| formula | symmetry | functional | result |
|---|---|---|---|
| La3Ir4Ge4 | Immm | r²SCAN | interband ε2 (3 eV) 14; interband ε2 (5 eV) 9.5 |
| Sc2AlSnC | P4/mmm | r²SCAN | interband ε2 (0.5 eV) 24; interband ε2 (0.75 eV) 16; interband ε2 (1 eV) 13; interband ε2 (1.25 eV) 14; interband ε2 (1.5 eV) 17; interband ε2 (2 eV) 20 |
| Fe2Ni7 | P-31m | r²SCAN | interband ε2 (0.5 eV) 77; interband ε2 (0.75 eV) 44; interband ε2 (1 eV) 34; interband ε2 (1.25 eV) 29; interband ε2 (1.5 eV) 30; interband ε2 (2 eV) 23 |
| Sr2NiIr3Sn4 | P-4m2 | r²SCAN | interband ε2 (0.5 eV) 77; interband ε2 (0.75 eV) 55; interband ε2 (1 eV) 38; interband ε2 (1.25 eV) 26; interband ε2 (1.5 eV) 20; interband ε2 (2 eV) 13 |
| Mg3Ga4Al | Pmma | r²SCAN | interband ε2 (3 eV) 9.7; interband ε2 (5 eV) 1.7 |
| La2PSe | Pmmn | r2SCAN+rVV10 | interband ε2 (3 eV) 5.3; interband ε2 (5 eV) 8.2 |
| SrPb2As2 | R-3m | r2SCAN+rVV10 | interband ε2 (3 eV) 22; interband ε2 (5 eV) 5.6 |
| Hf2TiZn5 | I4/mmm | r²SCAN | interband ε2 (3 eV) 14; interband ε2 (5 eV) 10 |
| Sr2Ni2Sn2N | C2/m | r²SCAN | interband ε2 (3 eV) 7.6; interband ε2 (5 eV) 5.2 |
| La3Ni3Cu | Cmcm | r²SCAN | interband ε2 (3 eV) 14; interband ε2 (5 eV) 5.9 |
| La3NiAl5 | P-62m | r²SCAN | interband ε2 (0.5 eV) 41; interband ε2 (0.75 eV) 28; interband ε2 (1 eV) 33; interband ε2 (1.25 eV) 36; interband ε2 (1.5 eV) 28; interband ε2 (2 eV) 26 |
| In7Sn2 | P-31m | r²SCAN | interband ε2 (3 eV) 5.4; interband ε2 (5 eV) 1.0 |
| ScMgPt4Ga2 | P4/mmm | r²SCAN | interband ε2 (3 eV) 12; interband ε2 (5 eV) 8.4 |
| MgRuIrSi | F-43m | r²SCAN | interband ε2 (0.5 eV) 18; interband ε2 (0.75 eV) 5.6; interband ε2 (1 eV) 3.0; interband ε2 (1.25 eV) 2.0; interband ε2 (1.5 eV) 2.5; interband ε2 (2 eV) 6.6 |
| LaSc2Pt4Al | R-3m | r²SCAN | interband ε2 (3 eV) 8.6; interband ε2 (5 eV) 9.3 |
| ordered CoGa0.5Al0.5 | P4/mmm | r²SCAN | interband ε2 (0.5 eV) 19; interband ε2 (0.75 eV) 24; interband ε2 (1 eV) 23; interband ε2 (1.25 eV) 23; interband ε2 (1.5 eV) 19; interband ε2 (2 eV) 15 |